formula  symmetry  theory  calculated band-gap energy [eV]
Bi₂Cs₂O₅  P1, #1  DFT (LDA)  1.55